DFT results

formula  system  theory  Si–H distance to the leaving group [Å]  magnitude of the imaginary frequency ν‡ [cm⁻¹]  length of the partially formed Si-F bond [Å]  attack angle relative to the bond to the leaving group [°]
the first transition state in the aqueous cleavage of the Si-H bond of SiH3-H by HF2⁻ with NH4⁺  3 further explicit waters, etchant at 1 mol/L, its parts already together, associative path; at this point: Si-F forms and 2 H transfers  B3LYP-D4/C-PCM  1.482  163  2.154  81